First-principles data

| Compound | System | Functional | Remark | Result |
|---|---|---|---|---|
| monoclinic HfO₂ | Al_Hf-Lu_Hf complex, charge -1, spin 1/2, about C1 symmetry, nucleus: O with 3 Hf at 2.04 to 2.13 Å, 4.92 Å from the atom with the most spin | r2SCAN on HSE06 geometries | this charge is never the stable one; in a test radical the isotropic part was over 25% off the all-electron value | ¹⁷O Fermi contact term -3.67 MHz; axial component of the ¹⁷O hyperfine tensor, (A∥ − A_iso)/2 -2.87 MHz |
| α-Al₂O₃ | Ga_Al-Hf_Al complex, charge 0, spin 1/2, about C3 symmetry, nucleus: O with 3 Al at 1.85 to 2.00 Å and 1 Ga at 1.87 Å, 1.87 Å from the atom with the most spin, mean of 3 alike | DD-PBE0 on HSE06 geometries | this charge is never the stable one | ¹⁷O Fermi contact term -34.0 MHz; axial component of the ¹⁷O hyperfine tensor, (A∥ − A_iso)/2 -4.50 MHz; ¹⁷O quadrupolar coupling constant C_Q 2.64 MHz; Voronoi spin population of the atom 0.027 electrons |